First-principles data

formula & symmetry & theory & result \\
\hline
stannite Cu2CoSnS4 & - & r2SCAN meta-GGA & nearest-neighbour Co–S distance 2.29 Å; nearest-neighbour Cu–S distance 2.29 Å; nearest-neighbour Sn–S distance 2.45 Å \\
K2U2MoO10 & P21/c & r2SCAN meta-GGA & nearest-neighbour Mo–O distance 1.74 Å; nearest-neighbour U–O distance 1.82 Å; nearest-neighbour K–O distance 2.73 Å \\
Ag2O & Cmcm & r2SCAN meta-GGA & nearest-neighbour Ag–O distance 2.11 Å \\
Na2NpSbSe4 & P2/m & r²SCAN+rVV10 & nearest-neighbour Sb–Se distance 2.90 Å; nearest-neighbour Np–Se distance 2.93 Å; nearest-neighbour Na–Se distance 3.00 Å \\
BaCu(PO4)Cl & P2_12_12_1 & r2SCAN meta-GGA & nearest-neighbour P–O distance 1.54 Å; nearest-neighbour Cu–O distance 1.95 Å; nearest-neighbour Ba–O distance 2.68 Å; nearest-neighbour Cu–Cl distance 2.79 Å \\
Ba2HgWO6 & C2/m & r2SCAN meta-GGA & nearest-neighbour W–O distance 1.92 Å; nearest-neighbour Hg–O distance 2.34 Å; nearest-neighbour Ba–O distance 2.68 Å \\
PdGeO4 & C2/m & r²SCAN+rVV10 & nearest-neighbour Ge–O distance 1.90 Å; nearest-neighbour Pd–O distance 1.99 Å \\
Bi3Te2Cl10 & P-1 & r²SCAN+rVV10 & nearest-neighbour Bi–Cl distance 2.48 Å; smallest tellurium–tellurium separation d_min 2.69 Å \\
Mo2CoB2 & Immm & r2SCAN meta-GGA & smallest boron–boron separation d_min 1.87 Å; nearest-neighbour Co–B distance 2.07 Å; nearest-neighbour Mo–B distance 2.32 Å \\
C15H13ClN2O2S & P-1 & r²SCAN+rVV10 & nearest-neighbour C–Cl distance 1.73 Å \\
K2TbScTe4 & P2/m & r²SCAN+rVV10 & nearest-neighbour Sc–Te distance 2.98 Å; nearest-neighbour Tb–Te distance 3.08 Å; nearest-neighbour K–Te distance 3.42 Å \\
CaCu9Al4 & I4/mcm & r2SCAN meta-GGA & smallest copper–copper separation d_min 2.46 Å; nearest-neighbour Cu–Al distance 2.47 Å; nearest-neighbour Ca–Al distance 3.37 Å \\
ZrCuGeSb & P4/nmm & r2SCAN meta-GGA & nearest-neighbour Cu–Sb distance 2.64 Å; smallest germanium–germanium separation d_min 2.74 Å; nearest-neighbour Zr–Ge distance 2.89 Å \\
SrGe3Cl8 & Cm & r²SCAN+rVV10 & nearest-neighbour Ge–Cl distance 2.27 Å; nearest-neighbour Sr–Cl distance 2.82 Å \\
Y3SeBr7 & P3m1 & r²SCAN+rVV10 & nearest-neighbour Y–Se distance 2.75 Å; nearest-neighbour Y–Br distance 2.80 Å \\
C19H15NO2 & P-1 & r²SCAN+rVV10 & nearest-neighbour H–O distance 1.01 Å; nearest-neighbour C–H distance 1.08 Å; nearest-neighbour C–O distance 1.23 Å; smallest carbon–carbon separation d_min 1.38 Å; nearest-neighbour C–N distance 1.40 Å \\